DFT results

r²SCAN gives a Mo-on-Ta substitution (Mo_Ta) in NaBi2TaO6 in R3 (1 out of 4) a ΔE_sub of 3.84 eV.

HSE predicts that an Au-on-Ag substitution (Au_Ag) in ScPd9Ag2 in P4/mmm (1 out of 8) (remark: doubtful: it includes the strain energy of another functional's geometry) has a ΔE_sub of -0.12 eV.

vdW-DF-C09 predicts that a Sr-on-Rb substitution (Sr_Rb) in Rb2MnBr4 in I4/mmm (1 out of 8) (remark: doubtful: it includes the strain energy of another functional's geometry) has a ΔE_sub of 0.05 eV.

GGA-PBEsol predicts that a Pb-on-Sb substitution (Pb_Sb) in Zr3Ti3GaSb2 in P-62m (1 out of 6) has a ΔE_sub of 1.47 eV.